Computed values

antiferrodistortive STO, H at an interstitial site next to Mg replacing Ti ($\mathrm{H_{i}}$–$\mathrm{Mg_{Ti}}$), defect charge of -1; r2SCAN; net Bader charge of one oxygen atom located 1.3 Å from the centre of the defect: -1.40 e; net Bader charge of one oxygen atom located 1.7 Å from the centre of the defect: -1.34 e; avg. Bader charge (2 O sites, 2.2 Å from defect center): -1.33 e; net Bader charge of one oxygen atom located 2.6 Å from the centre of the defect: -1.34 e; net Bader charge of one oxygen atom located 2.8 Å from the centre of the defect: -1.34 e; avg. Bader charge (2 Sr sites, 2.9 Å from defect center): 1.61 e
CH3CH2CH2C adsorbed on Al/Cu-terminated η2-CuAl(001) (axes b < c < a); r2SCAN+rVV10//rev-vdW-DF2 (remark: the same calculation in rev-vdW-DF2 missed its lab check); ΔE$_{form}$ (ref. CH$_{4}$(g) and H$_{2}$(g)): 3.59 eV
substitutionally Ga-doped MgZnO$_{2}$ (Pmc21, 6.25% of Mg sites, 1.3×10²¹ cm⁻³), ordered alloy supercell, periodic charge-neutral doping, pristine r2SCAN lattice constants, SOC not included; HSE06 on r2SCAN geometries (remark: this method missed its lab check); calculated doped-minus-undoped band gap difference using the host-like band edges: -0.258 eV
gaseous P(iPr)3, name: triisopropylphosphine; ωB97M-V//ωB97X-D3(BJ); ΔE for cation relaxation from the neutral equilibrium structure: -0.64 eV
F-43m phase of ZnSe with Cu-for-Zn substitution at 6.25% of the Zn positions (doping level 1.4×10²¹ cm⁻³), periodically repeated neutral dopants, lattice constants fixed at the undoped r2SCAN values, no SOC; HSE06 on r2SCAN geometries (remark: this method missed its lab check); calculated doped-minus-undoped band gap difference using the host-like band edges: -0.176 eV
alpha-aluminum oxide (space group R-3c), Tc replacing Al (TcAl), net magnetization 2 μB (q = +2), 3 μB (q = +1); r2SCAN (remark: such barriers missed their lab check, and real ones can be far lower); ΔE$_{b}$ for hole capture, q = +1 (classical, from potential energy curves along the configuration coordinate): 0.05 eV; Marcus barrier height for hole trapping at the defect with charge +1: 0.06 eV
the aqueous cleavage of the Si-O bond of SiF3-OSiH3 (a cluster model of SiO2) by HF, 4 further explicit waters, etchant at 1 mol/L, associative path; r2SCAN-D4/SMD//B3LYP-D4 (remark: this method missed its lab check; no saddle was found, so a constrained structure stands in for it); ΔG‡(TS1) vs. separated reactants (Si–F formation + H transfer, 25 °C): 21.2 kJ/mol
otherwise clean GaAs(001)-c(4×4)α, reaction CH3* + H* → CH4(g) (recombinative desorption) at the two atoms of one dimer (Ga-CH3 and As-H), the dimer is the middle one of its block, 1.28 nm² cell; RPBE//r2SCAN+rVV10 (remark: r2SCAN+rVV10 missed its lab check on barriers; the surface rearranged as it relaxed); E$_{a}$: 1.43 eV; E$_{b}$,rev referenced to the adsorbed products: 2.03 eV